Computed values

compound & symmetry & functional & ΔH_f [eV/atom] & expt. \\
\hline
baddeleyite-type NbON & P21/c & DFT (r2SCAN) & -1.99 & - \\
Cs3Cm2Br9 & P-3m1, No. 164 & r2SCAN+rVV10 & -2.08 & - \\
Lu2ZnMnO6 & P21/c & DFT (r2SCAN) & -2.90 & - \\
CsRhAgAs & P4/nmm & DFT (r2SCAN) & -0.41 & - \\
LaTaO4 & Cmc21 & r2SCANh & -3.54 & - \\
Gd4Si2Bi & I-42d & DFT (r2SCAN) & -0.81 & - \\
cesium platinum fluoride Cs2PtF6 & P-3m1, No. 164 & DFT (r2SCAN) & -2.40 & - \\
Ti3Re4Ni2 & I4/mmm & DFT (r2SCAN) & -0.40 & - \\
spinel Fe2ZnO4 & Fd-3m, No. 227 & DFT (r2SCAN) & -1.64 & formation enthalpy -1169.4 kJ/mol \\
ThCr2Si2-type LaCo2Si2 & I4/mmm & DFT (r2SCAN) & -0.65 & - \\
Sn2Sr6OF & Fm-3m, No. 225 & DFT (r2SCAN) & -1.60 & - \\
Ca2PaSi6 & P-3m1 & DFT-PBEsol & -0.37 & - \\